DFT results

compound & space group & theory & h⁺ polaron eff. mass [m₀] \\
\hline
1T-ZrS$_{2}$ & - & r2SCAN+rVV10 and r2SCAN & 1.3 \\
KZnSb & No. 187 & r2SCAN+rVV10 and r2SCAN & 0.38 \\
YS$_{2}$ & No. 12 & r²SCAN & 1.6 \\
NdBi$_{2}$O$_{4}$Br & No. 123 & r²SCAN & 2.2 \\